Computed values

DD-PBE0 on HSE06 geometries predicts that La on Zr's site next to Y on Zr's site in monoclinic ZrO2 [P21/c] (charge -1, spin 1/2, about C1 symmetry, nucleus: Zr with 7 O at 2.04 to 2.34 Å, 4.02 Å from the atom with the most spin) (remark: this charge is never the stable one; the isotropic part is numerically unsure by about 3 MHz; the isotropic part lacks core polarization) has a ⁹¹Zr isotropic hyperfine coupling constant of -8.12 MHz.